{"compound": "Hf2AgCu", "space_group": "P4mm", "method": "PET-MAD-S 1.6 (machine-learned potential)", "GH [GPa]": 52.07, "aggregate Young's modulus Y (VRH) [GPa]": 136.8, "second-order elastic constant C11 [GPa]": 162.7, "second-order elastic constant C12 [GPa]": 107.0, "second-order elastic constant C13 [GPa]": 99.84, "second-order elastic constant C33 [GPa]": 159.6}
{"compound": "Li2ZnGeS4", "space_group": "I-42m", "method": "PBEsol", "remark": "doubtful", "hole conductivity effective mass (directional harmonic mean) [m0]": 1.309}
{"compound": "In2GaN3", "space_group": "I-4m2", "method": "LDA", "formation enthalpy [eV/atom]": -0.36}
{"compound": "Fr2SbIBr4", "space_group": "I4mm", "method": "r2SCAN+SOC", "formation enthalpy [eV/atom]": -1.44}
{"compound": "Sr2TiNbO6", "space_group": "I4/m", "method": "PBEsol", "density of states within about 0.2 eV of the Fermi energy [states/eV per atom]": 0.211, "GH [GPa]": 77.65, "aggregate Young's modulus Y (VRH) [GPa]": 203.5, "second-order elastic constant C11 [GPa]": 291.8, "second-order elastic constant C12 [GPa]": 111.7, "second-order elastic constant C13 [GPa]": 112.4}
{"compound": "ScRhPt2", "space_group": "P4/mmm", "method": "LDA", "density of states within about 0.2 eV of the Fermi energy [states/eV per atom]": 0.782, "mean magnitude of the group velocity on the Fermi surface [10⁵ m/s]": 4.413}
{"compound": "TaGaP", "space_group": "P4/nmm", "system": "keeping the TaSiP lattice", "method": "HSE03", "density of states within about 0.2 eV of the Fermi energy [states/eV per atom]": 0.301}
{"compound": "SbN9", "space_group": "R-3", "system": "at a pressure of 2 GPa", "method": "rVV10", "mean atomic volume [Å³ per atom]": 13.3}
{"compound": "CaFe2Al3", "space_group": "P4/mmm", "method": "r2SCAN", "magnetic moment per atom [μB per atom]": 0.76}
{"compound": "ZrPt3B", "space_group": "Pm-3m", "method": "HSE06", "computed band gap [eV]": 0.00}
{"compound": "AlB2N3", "space_group": "P3m1", "system": "at a pressure of 3 GPa", "method": "r2SCAN0", "computed lowest direct bandgap [eV]": 6.894}
{"compound": "SmGaSe2", "space_group": "Pm", "method": "MACE-MPA-0 (machine-learned potential)", "mean atomic volume [Å³ per atom]": 23.8}
{"compound": "bismuth(III) bromide", "space_group": "C2/m", "system": "+0.5% (001) biaxial strain", "method": "HSE06", "computed lowest direct bandgap [eV]": 3.477}
{"compound": "SnSiGe2", "space_group": "P3m1", "method": "AM05", "remark": "doubtful: it includes the strain energy of another functional's geometry", "formation enthalpy [eV/atom]": 0.08}
{"compound": "hafnium titanate", "space_group": "I4_1/amd", "method": "DSH", "computed band gap [eV]": 6.38, "experimental value": "HfTiO4 (orthorhombic, Pbcn): optical gap = 3.42 eV (film, annealed, indirect allowed transition, XPS Hf:Ti 0.38:0.62, optical absorption)"}
{"compound": "CaRhCoP2", "space_group": "I-4m2", "system": "+3% shear deformation between [110] and [001]", "method": "PBEsol", "remark": "without LO-TO splitting", "maximum zone-center phonon frequency (no LO-TO splitting) [1/cm]": 379}
{"compound": "Al3P2As", "space_group": "I-4m2", "system": "-0.5% biaxial strain in the (110) plane", "method": "PBEsol", "remark": "doubtful", "lattice thermal conductivity parallel to c (300 K) [W/m·K]": 30.41}
{"compound": "Nb8Ni3Ru", "space_group": "C2/m", "method": "r2SCAN", "lowest ω_opt(Γ) (< 0 if imaginary) [1/cm]": 90.15}
{"compound": "AlBN2", "space_group": "Pmn2_1", "method": "DD-PBE0", "computed lowest direct bandgap [eV]": 6.403}
{"compound": "Ga2O3", "space_group": "R3m", "method": "r2SCAN", "vt (polycrystal) [km s⁻¹]": 3.711, "ΘD (elastic) [K]": 569.7, "experimental value": "Ga2O3 (C2/m): Debye temperature = 738 K"}
{"compound": "ZrCuSn", "space_group": "P-6m2", "method": "r2SCAN", "remark": "doubtful", "phonon-induced electrical resistivity parallel to the basal plane at 300 K [μΩ-cm]": 151.7, "phonon-limited resistivity along the c axis at 300 K [μΩ-cm]": 105.7, "electron-phonon coupling constant λ": 0.497, "300 K electron mean free path [nm]": 4.773}
{"compound": "Cs2Ca2Br5Cl", "space_group": "Amm2", "method": "PBEsol", "me* [m0]": 0.33}
{"compound": "Ba2PdSe", "space_group": "R-3m", "method": "r2SCAN", "unit-cell edge length a [angstrom]": 4.635, "lattice parameter c [angstrom]": 23.01, "crystal density [g/cm^3]": 5.355, "mean nearest-neighbour distance [angstrom]": 3.286}
{"compound": "RbZnSb", "space_group": "P6_3/mmc", "system": "keeping the KZnSb lattice", "method": "HSE06", "computed band gap [eV]": 1.45}